{"formula": "FeS", "case": "two-dimensional structure", "xc": "PBE", "density of states within about 0.4 eV of the Fermi level [states/eV per atom]": 0.529}
{"formula": "BaFeCoAs2", "sg": "I-4m2", "xc": "PBE", "remark": "doubtful: the average over energy may be far from the value at the Fermi level itself, and can even change the other way", "density of states within about 0.4 eV of the Fermi level [states/eV per atom]": 0.677}
{"formula": "PtPd3Ni2Si3", "sg": "Amm2", "xc": "RPBE", "density of states within about 0.4 eV of the Fermi level [states/eV per atom]": 0.225}
{"formula": "Zr2CN", "sg": "No. 123", "case": "substitutional Hf impurity at the Zr site (HfZr) (next to 5 C and 1 N), 16.7% Hf", "xc": "TPSS", "density of states within about 0.4 eV of the Fermi level [states/eV per atom]": 0.251}
{"formula": "ZrTa4C5", "sg": "I4/m", "case": "Ge substituting for C (next to 4 Ta and 2 Zr), 1 in 15", "xc": "PBE", "density of states within about 0.4 eV of the Fermi level [states/eV per atom]": 0.319}
{"formula": "SrHfP2", "sg": "No. 166", "xc": "r2SCAN", "density of states within about 0.4 eV of the Fermi level [states/eV per atom]": 0.114}
{"formula": "HfZrN2", "sg": "P-6m2", "case": "neutral Hf-on-Zr antisite, 36-atom cell", "xc": "PBEsol", "density of states within about 0.4 eV of the Fermi level [states/eV per atom]": 0.247}
{"formula": "L12 Ni3Fe", "sg": "No. 221", "case": "substitutional Zn impurity at the Fe site (ZnFe), 25% Zn", "xc": "PBE", "density of states within about 0.4 eV of the Fermi level [states/eV per atom]": 0.828, "spin polarisation near the Fermi level [%]": -49.44, "net spin moment of the cell [μB]": 15.07, "largest spin moment on one atom [μB]": 2.902}
{"formula": "Sn3Ge5", "sg": "No. 215", "xc": "r2SCAN", "density of states within about 0.4 eV of the Fermi level [states/eV per atom]": 0.047}
{"formula": "hcp Ag", "sg": "P63/mmc", "case": "B substituting for Ag, 1 in 36", "xc": "PBEsol", "density of states within about 0.4 eV of the Fermi level [states/eV per atom]": 0.286}
{"formula": "Fe3CoNi8", "sg": "No. 65", "case": "neutral Co-on-Fe antisite defect (CoFe) (next to 2 Co and 10 Ni), 24-atom cell", "xc": "PBE", "density of states within about 0.4 eV of the Fermi level [states/eV per atom]": 0.917, "spin polarisation near the Fermi level [%]": -61.49, "net spin moment of the cell [μB]": 29.88, "largest spin moment on one atom [μB]": 2.872}
{"formula": "Al2Cu", "sg": "No. 164", "xc": "r2SCAN", "density of states within about 0.4 eV of the Fermi level [states/eV per atom]": 0.238}
{"formula": "Hf8C5", "sg": "No. 166", "case": "neutral C-site vacancy (VC) (site 3 of 3), 26-atom cell", "xc": "PBEsol", "density of states within about 0.4 eV of the Fermi level [states/eV per atom]": 0.447}
{"formula": "Ti2Ta2NbVSi12", "sg": "No. 5", "xc": "PBE", "density of states within about 0.4 eV of the Fermi level [states/eV per atom]": 0.294}
{"formula": "NbZrTi2Si4", "sg": "No. 6", "case": "substitutional Ge impurity at the Si site (GeSi) (site 1 of 4), 6.25% Ge", "xc": "LDA", "density of states within about 0.4 eV of the Fermi level [states/eV per atom]": 0.443}
{"formula": "wilkmanite (Ni3Se4)", "sg": "C2/m", "case": "Br substituting for Se (4-fold site), 1 in 16", "xc": "r2SCAN", "density of states within about 0.4 eV of the Fermi level [states/eV per atom]": 0.624}